transition-state theory on r2SCAN+rVV10 run on clean Cu(111) surface, reaction [C4H9S]* + Hf(NMe2)4 → NMe2* + [C4H9S]Hf(NMe2)3* (Hf(NMe2)4 = tetrakis(dimethylamido)hafnium) at a full inhibitor layer of diethyl sulfide (bound by Et2S → C4H9S* + ½ H2; 2.7 per nm²), less one molecule per cell,, A = 1.48 nm², P = 10 Pa (remark: not checked against measurements; the product can fall back, so it assumes a further step that takes 1 s; with estimated vibrations) finished: log10 of the net rate per site in s⁻¹, ignoring competing reactions (150 °C) = -22.0, log10 of the net rate per site in s⁻¹, ignoring competing reactions (250 °C) = -21.4, log10 of the net rate per site in s⁻¹, ignoring competing reactions (350 °C) = -20.9
r2SCAN+rVV10 run on polar orthorhombic (Pca21) Hf0.5Zr0.5O2 with Tb on 12.5% of the cation sites and compensating vacancies on 3.12% of the O sites, stress-free, one quasi-random Hf14Zr14Tb4O62 cell, single domain, axis 1 the long one and 3 along the polarization as counted from fluorite (remark: not checked against measurements) finished: piezoelectric constant e31 = -0.06 C/m², piezoelectric constant e32 = -1.17 C/m², piezoelectric constant e15 = 0.22 C/m², piezoelectric constant e24 = 0.74 C/m²
DFT-r2SCAN run on non-crystalline In-Zn oxide of metal composition In:Zn = 1:2, In atom (bonded to 5 O; 2.98 Å from the defect) at interstitial H (charge -1; as a hydroxyl; nearest metals Zn at 2.5 Å, Zn at 2.5 Å, Zn at 2.6 Å, Zn at 2.6 Å and In at 2.7 Å) (remark: not checked against measurements; a learned potential made the glass; it may ionize in a larger cell; metals trap two of the electrons, and in HSE06 such forms are almost never as stable as charge +1; without the cell's charged background, about 0.2 eV higher per unit of positive charge; with the core hole its sign may differ) finished: initial-state In 1s binding-energy shift (relative to its element's mean in the defect-free film) = -0.44 eV, initial-state In 1s binding-energy shift (relative to the same atom without the defect) = -0.32 eV
LDA on r2SCAN+rVV10 geometries run on polar o-phase (Pca21) Hf0.5Zr0.5O2 (001) layer between two grounded Si-terminated CoSi2 (001) contacts, t = 10 cation layers, ordered alloy, fluorite CoSi2 strain-matched to the film, abrupt monodomain model, P = 0 for cubic fluorite (remark: the same calculation in r2SCAN+rVV10 missed its lab check; the electrode is strained by up to 5.1%; includes any change in the interface's bonding) finished: change in the electron barrier on polarization switching (pointing away from the electrode minus toward it) = 0.02 eV
harmonic transition-state theory on optB88-vdW//rev-vdW-DF2 run on CH3NHC_ad → CH3NC_ad + H_ad on RhSi(011) (MnP-type, Si-terminated, axes b < a < c) (remark: the same calculation in rev-vdW-DF2 missed its lab check on barriers) finished: log10 of the forward rate constant in s⁻¹ (200 °C) = 3.9, log10 of the forward rate constant in s⁻¹ (300 °C) = 5.6, log10 of the forward rate constant in s⁻¹ (400 °C) = 6.7, log10 of the backward rate constant in s⁻¹ (300 °C, per site at unit coverages) = 3.4
r2SCAN+rVV10//rev-vdW-DF2 run on the reaction SiF* + H* → HF* + Si* on Ir(111) (remark: not checked against measurements) finished: reaction energy (each species adsorbed separately) = 2.34 eV
r2SCAN+rVV10 run on fluorine-functionalized amorphous HfO2 at a coverage of 6.7 F/nm², inhibitor layer of butanethiol (bound by BuSH + F* → C4H9S* + HF), cell footprint 1.19 nm² (remark: this method missed its lab check on layers' densities and losses; one patch of a glass that a learned potential made; sensitive to the site; the full layer is unfavourable at 200 °C and 100 Pa; the slab has a lower form; this layer may not form) finished: reaction energy per added molecule (from 3.3 to 4.2 per nm²) = 0.74 eV, reaction energy per added molecule (from 4.2 to 5 per nm²) = 1.33 eV
HSE06 on r2SCAN geometries run on BN [F-43m, no. 216], twin lamella three spacings thick on (111), two interfaces together, periodic repeat of 50 Å (remark: not checked against measurements; a shift away from the gap comes only from the repetition) finished: calculated band gap narrowing = -0.014 eV, valence band edge relative to the perfect crystal's = 0.029 eV, conduction band edge relative to the perfect crystal's = 0.043 eV
ωB97M-V//r2SCAN+rVV10 run on AlMe2(OiPr) adsorbed on hydroxylated wurtzite ZnO(10-10), with 3.0 terminal OH, 3.0 bridging OH and 3.0 H2O per nm², coverage 0.75 per nm², intact (remark: not checked against measurements; counts from the monomer, though the vapour can be largely dimers) finished: adsorption energy (negative if bound) = -2.18 eV
RPBE//r2SCAN+rVV10 run on rearranged form of amorphous InGaZnO4 with OH, after adsorbing 0.9 HCl per nm², reaction HCl(g) → HCl(surface, split or whole), 1.16 nm² cell (remark: not checked against measurements; a rebuilt layer, which a real surface needn't reach; one patch of a glass that a learned potential made) finished: mean reaction energy (from zero up to this coverage) = -1.35 eV
PBEsol ΔSCF on r2SCAN+rVV10 geometries run on clean C54-TiSi2(001), N atom (in C2H6N; bonded to 2 C, and to Ti of the surface) of reacted Ta(NMe2)5 (split into C8H24N4Ta (on Si and Ti) and C2H6N (on Ti)), adsorbed at an areal density of 0.64/nm² (remark: not checked against measurements; the thin slab distorts; the surface is metastable, as it has a lower form; other products may be lower) finished: core-level N 1s binding-energy shift (relative to N bonded to 2 C and Ta in gaseous Ta(NMe2)5, the mean over its unlike such atoms, after adding the adsorbate-free surface's work function) = -1.34 eV
DFT-r2SCAN run on interstitial Al in amorphous Ru80P20, relaxed from the largest voids, site-averaged (remark: this method missed its lab check; a learned potential made the glass; other atoms move most in some hops; single hops understate the barrier to diffusion) finished: barrier of the easiest single hop = 1.19 eV
DFT-PBEsol run on Hf-doped rutile TiO2 (1 Hf replacing Ti in 8 formula units), (110)-oriented film under 0% biaxial strain, space group C2/m (remark: not checked against measurements; for one orientation of the dopants) finished: lowest zone-center optical phonon (24-atom cell, no LO-TO splitting) = 43 cm-1, highest zone-center optical phonon (24-atom cell, no LO-TO splitting) = 807 cm-1
transition-state theory on rev-vdW-DF2//r2SCAN+rVV10 run on amorphous SiO2 with 4.1 OH per nm², reaction OH* + BuPO3H2 → O2P(OH)Bu* + H2O (BuPO3H2 = butylphosphonic acid), 1.45 nm² cell, gas at 10 Pa (remark: this method missed its lab check on sticking probabilities; one patch of a glass that a learned potential made; the slab has a lower form) finished: Arrhenius activation energy of the reaction from the adsorbed state (250 °C) = 1.01 eV, log10 of the rate constant of the reaction from the adsorbed state in s⁻¹ (250 °C) = 2.4, log10 of the reverse rate constant in s⁻¹ (250 °C) = 4.7, log10 of the reaction probability per collision (250 °C) = -4.4
rev-vdW-DF2 run on pseudomorphic Ta on Pd(110) (remark: the same calculation in r2SCAN+rVV10 missed its lab check on wetting) finished: energy per atom to add monolayer 1 from the unstrained bulk metal (negative if it wets) = 0.00 eV, energy per atom to add monolayer 2 from the unstrained bulk metal = 0.10 eV, energy per atom to add monolayer 3 from the unstrained bulk metal = 0.06 eV, change in surface energy from the first monolayer, against the bulk metal = -0.01 J/m², binding energy per atom of the first monolayer against free atoms (positive if bound) = 8.26 eV, energy per atom to bury the first monolayer under the substrate's top layer = -1.30 eV
PBEsol on HSE06 geometries run on β-Ga2O3 [C2/m, no. 12], complex of C incorporated on the O sublattice and C incorporated on the O sublattice, charge -1, spin 1/2, on the O site with 3 Ga at a mean 1.87 Å and the O site with 3 Ga at a mean 1.87 Å, about C2h symmetry, nucleus: C with 1 C at 1.47 Å and 3 Ga at 1.99 Å, part of the defect and with the most spin, mean of 2 alike finished: isotropic ¹³C hyperfine coupling a = 11.7 MHz, axial ¹³C hyperfine coupling b (A∥ = a + 2b) = 25.2 MHz, net spin on the atom (in its Voronoi cell) = 0.263 electrons